DFT results

Formula & Symmetry & Case & Functional & Result & experiment \\
\hline
SnHgAgCuSe$_2$Te$_2$ & C2, No. 5 & +1.6% biaxial (010) strain at constant perpendicular cell length & LDA & mean density of states in a window of roughly ±0.2 eV centred on E$_F$ 0.120 states/eV per atom & - \\
Pd2Cd5Cu & Cmmm & on the lattice of Pd2Cd5Au & r2SCAN & mean density of states in a window of roughly ±0.2 eV centred on E$_F$ 0.315 states/eV per atom & - \\
AlP & P4$_2$/mnm, No. 136 & -3% equibiaxial strain in (100) & HSE06 & calculated electronic band gap 2.45 eV & unstrained AlP (sphalerite, F-43m): band gap 2.5 eV (298 K) \\
Li2BaSe2 & P-3m1 & - & PBEsol & optical anisotropy Δn (n$_e$ − n$_o$) -0.005 & - \\
PbSrBa$_2$Te$_4$ & P2/m, No. 10 & - & r2SCAN & direction-averaged hole mass m$_h$ (harmonic mean) 0.640 m_e & - \\
Mg$_3$CaSe$_4$ & Pm-3m, No. 221 & - & LDA & ΔH$_f$ -1.51 eV per atom & - \\
Na$_3$TeF & Pm-3m, No. 221 & at 4 GPa & QSGW & calculated electronic band gap 5.44 eV & - \\
ScSbO4 & Cmmm & -2% biaxial strain in the (010) plane & r2SCAN & longest O–X distance (X = first-shell neighbor) 2.169 Å; relative change in the (010) interplanar spacing 0.767 % & - \\
Cr3Si-type Nb$_3$Sb & - & at 2 GPa & HSE06 & calculated electronic band gap 0.00 eV & Nb3Sb (A15, Pm-3n) at ambient pressure: band gap 0 eV (a metal, no gap) \\
VP & P6$_3$/mmc, No. 194 & initial structure: wurtzite & r2SCAN & phonon resistivity ρ$_{ph}$ perpendicular to c at T = 300 K 66.05 μΩ-cm; mean free path of electrons at 300 K 5.090 nm & - \\
NbScGe & P4/nmm, No. 129 & - & r2SCAN & ρ × λ parallel to the c axis 10.69 10⁻¹⁶ Ω m² & - \\
chalcopyrite MgSiP2 & I-42d & +2% uniaxial strain along [100] & M06-SX & calculated direct gap E$_g$,dir 1.909 eV & unstrained MgSiP2 (chalcopyrite, I-42d): band gap 2.03 eV \\